| formula | system | theory | remark | atomic p spin population ρp (PAW sphere) [electrons] |
|---|---|---|---|---|
| baddeleyite-type hafnium(IV) oxide | Sc(Hf), charge +1, spin 1, about C1 symmetry, nucleus: O with 2 Hf at 2.16 to 2.27 Å and 1 Sc at 2.19 Å, 2.72 Å from the atom with the most spin | hybrid DFT (HSE06) | a lower, rearranged state exists | 0.656 |